compound  space group  system  functional  result
ordered Cd0.5Zn0.25Hg0.25S0.5Se0.5  No. 160  (1,1) superlattice  PET-OMAD-S (machine-learned potential)  elastic stiffness constant C44 15.29 GPa; Voigt-Reuss-Hill Poisson ratio ν_VRH 0.359; polycrystalline longitudinal sound velocity 3.714 km/s; transverse acoustic velocity vT in polycrystalline form 1.742 km/s; Debye temperature from elastic constants 199.4 K
FeCo2Mn  P4/mmm  -  MEAM (force field)  elastic stiffness constant C44 100.2 GPa; highest Γ-point phonon frequency of the simulation cell 273.8 1/cm; Voigt-Reuss-Hill Poisson ratio ν_VRH 0.350; polycrystalline longitudinal sound velocity 5.851 km/s; transverse acoustic velocity vT in polycrystalline form 2.811 km/s; Debye temperature from elastic constants 417.4 K